Calculated properties

compound	system	functional	remark	activation energy from the adsorbed reactant [eV]
cyclo[CH(CH2CH3)CH2CH2CH2CH2CH2]* → cyclo[C(CH2CH3)CH2CH2CH2CH2CH2]* + H* on Ru(10-15)	-	RPBE//rev-vdW-DF2	the reactant is unbound in this method, so this means little	0.97
reaction Mo(PhEt)2* → Mo(PhEt)* + PhEt* on Mo(110) precovered with 4.6 H per nm²	1.75 nm² cell, PhEt: ethylbenzene	rev-vdW-DF2	this method missed its lab check on clean surfaces' barriers; the path may rise further; only an estimate, as no saddle converged	1.11
elementary step SiClF3* → SiF3* + Cl* on Si-terminated MoSi2(10-11) (hexagonal phase)	-	RPBE//rev-vdW-DF2	the reactant is unbound in this method, so this means little	0.97
reaction Ir(CH3C(O)CC(CH3)O)(acac)2* → Ir(acac)2* + CH3C(O)CC(CH3)O* on Ir(211)	acac: acetylacetonate	RPBE//rev-vdW-DF2	the barrier may be too low, as DFT didn't follow the whole path	0.32
elementary step CNH2* → CNH* + H* over the silicon-terminated (021) facet of C49-phase TiSi2 (axis convention a < c < b)	-	RPBE//rev-vdW-DF2	-	1.12
decomposition of surface-bound CH3C(O)CHC(CH2)O to surface-bound CH2C(O)CHC(CH2)O and hydrogen adatom on Rh(211)	-	rev-vdW-DF2	this method missed its lab check	0.53
the reaction AlF2I* → AlF2* + I* on Al/Ni-terminated NiAl(110)	-	optB88-vdW//rev-vdW-DF2	the same calculation in rev-vdW-DF2 missed its lab check; a bond is so stretched that an adsorbate may be little more than its pieces	0.11
elementary step TaI3* → TaI2* + I* on the N-terminated (10-11) surface of ε-phase TaN	-	r2SCAN+rVV10//rev-vdW-DF2	the same calculation in rev-vdW-DF2 missed its lab check	0.04